| crystal | system | theory | remark | electron affinity [eV] |
|---|---|---|---|---|
| In2AlGaS3Se | sheet | HSE06@PBE | doubtful | 3.90 |